First-principles data

formula; symmetry; case; method; remark; result
cubic diamond (carbon); -; Ru substitutional (Ru_C), charge -1, spin 1/2, about C3v symmetry, nucleus: C with 4 C at 1.52 to 1.55 Å, 3.8 Å from the atom with the most spin, mean of 3 alike; r2SCAN on HSE06 geometries; in a test radical the isotropic part was over 25% off the all-electron value; "isotropic ¹³C hyperfine coupling constant 50.2 MHz; ¹³C anisotropic hyperfine parameter b (A∥ = a + 2b) 2.18 MHz"
adsorbed BH3 on Mo(110) (cyclopentadienyl precoverage 2.3 nm⁻²); -; simulation cell of 1.75 nm² in the surface plane; rev-vdW-DF2; "this method missed its lab check on clean surfaces; the clean surface's cell may differ in width"; ΔE_ads relative to the clean surface (positive = weaker adsorption) -0.19 eV
ordered Hf0.5Zr0.5O2; Pc; Al–W defect pair (Al_Hf–W_Hf), polar orthorhombic phase, Hf and Zr in alternate (001) planes, charge -1, spin 1, about C1 symmetry, nucleus: W with 7 O at 1.98 to 2.31 Å, part of the defect and with the most spin; DD-PBE0 on HSE06 geometries; "transition-metal guests' couplings missed their lab check; much of the isotropic part may be the PAW potential's error; the PAW potential made test molecules' isotropic parts too large; the orbital term is left out, and may be large; the isotropic part lacks core polarization"; isotropic component of the ¹⁸³W hyperfine interaction -198 MHz
cleavage of the Si–O bond in the Al silicate model cluster SiF3-OAl(OH)2(H2O) by aqueous OH⁻; -; associative attack at 1 molar etchant, with 3 more water molecules included explicitly; r2SCAN-D4/SMD//B3LYP-D4; "this method missed its lab check; no saddle was found, so a constrained structure stands in for it; includes the metal's uptake of water; the metal may hold too few waters; forms with a further bridge, which can be much lower, were left out"; ΔG(isolated reactants → Si–O cleavage TS4) at 25 °C -44.3 kJ/mol